First-principles data

Calculations on an In atom (with a share of the trapped electrons; neighbours O at 2.20, 2.21, 2.24, 2.40 and 2.54 Å; nearest metal Ga at 2.70 Å; 1.65 Å from the defect) at an O vacancy (charge 0; the missing O was bonded to 1 In and 2 Ga; nearest metals Ga at 1.6 Å, In at 1.6 Å, Ga at 2.7 Å, Ga at 3.0 Å and In at 3.2 Å) in In-Ga-O in the amorphous phase (In:Ga at. ratio 1:1) with r2SCAN (remark: such values missed their lab check, which had only other elements; a learned potential made the glass) yield a C_Q(¹¹⁵In) of 287 MHz and an EFG asymmetry parameter η of 0.54.